DFT results

## rhombohedral Sb in R-3m, +1.2% biaxial strain in the (0001) plane
r2SCAN meta-GGA results
remark: doubtful: the k-mesh, or the interpolation on it, may be too coarse
DOS within ~0.2 eV of EF: 0.051 states/eV per atom